crystal; space group; functional; mean distance from Bi to its 6 nearest neighbours [Å]
La6As2SbBi3; C2/m, monoclinic; r²SCAN; 3.308